{"formula": "Zn2SnO4 (P4122) doped with Si on 3.12% of the Zn sites (7.7×10²⁰ cm⁻³)", "case": "periodic array of neutral dopants, site beside 4 O, at the undoped r2SCAN lattice, site symmetry 2, no spin-orbit coupling", "xc": "LAK on r2SCAN geometries", "remark": "not checked against measurements", "calculated bandgap of the undoped material [eV]": 2.267}
{"formula": "amorphous SiO2 with 2.1 OSiMe3 and 2.1 OH per nm²", "case": "I atom (bonded to Hf; one of 4 alike) of intact adsorbed HfI4, coverage 0.69 per nm²", "xc": "r2SCAN ΔSCF on r2SCAN+rVV10 geometries", "remark": "its lab check passed, but had no case like this; one small patch, and a learned potential made the glass; the surface is metastable, as it has a lower form", "I 3d5/2 core-level binding energy (CLBE, from the surface's pre-adsorption vacuum level, aligned to one measured peak) [eV]": 623.80}
{"formula": "the gas-phase protolysis B(CH3)(OH)2 + H2O → B(OH)3 + CH4", "xc": "PW6B95-D3(BJ)//ωB97X-D3(BJ)", "298 K reaction enthalpy [kJ/mol]": -123.9}
{"formula": "3C-gallium phosphide", "case": "V_P-Mg_Ga complex, charge +1, spin 1/2, about C3v symmetry, nucleus: Mg with 3 P at 2.46 Å, part of the defect, 3.95 Å from the atom with the most spin", "xc": "r2SCAN on HSE06 geometries", "remark": "this charge is never the stable one", "e²qQ/h for ²⁵Mg [MHz]": 17.9, "Voronoi atomic spin population ρ [electrons]": 0.131}
{"formula": "Ru(0001) with a quarter monolayer of atomic oxygen adsorbed at hcp hollows in a (2×2) arrangement", "case": "Si atom (bonded to 3 O and C) of intact adsorbed (3-aminopropyl)triethoxysilane, coverage 0.57 per nm²", "xc": "r2SCAN on r2SCAN+rVV10 geometries", "Bader atomic charge q(Si) in the electronic ground state [e]": 3.07, "Si Bader charge (core-hole state, incl. hole charge) [e]": 2.86, "Bader electrons gained by the adsorbate upon core-hole creation (overestimates the charge transfer)": 0.34}
{"formula": "slab model of the orthorhombic Pca21 Hf0.5Zr0.5O2 (100) surface (free-standing, 6 cation layers)", "case": "polar axis c, Hf and Zr in alternate planes, 1×2 cell, bare, doped with 2 Dy for Hf and 1 O vacancy per 51 Å² cell, dopants in the second cation layer at the face with the lower vacuum level before doping", "xc": "one-shot HSE06 on r2SCAN+rVV10 orbitals and geometries", "remark": "not checked against measurements; the doped film is only metastable", "energy of solution per Dy ion, bixbyite Dy2O3 taken up, monoclinic HfO2 given off [eV per Dy]": 0.521}
{"formula": "diffusion of the pair of substitutional B and a vacancy on Si sites along the (114)[1-10] symmetric tilt grain boundary in C11b MoSi2", "xc": "RPBE", "remark": "not checked against measurements", "E_segr vs the same defect in bulk MoSi2 (<0 = bound) [eV]": -3.17}
{"formula": "Cl on O's site in amorphous In-Ga-Zn oxide (In:Ga:Zn = 1:1:2)", "case": "at an O site originally bonded to Zn at 1.94 Å, Zn at 2.00 Å, In at 2.12 Å, Ga at 2.14 Å, Fermi level at the conduction band minimum, against ½Cl2 and ½O2", "xc": "HSE06 (relaxed in HSE06)", "remark": "a learned potential made the glass; not checked against measurements; one site in one model; includes a lasting rearrangement of the glass", "formation energy in charge state +1 [eV]": 1.51}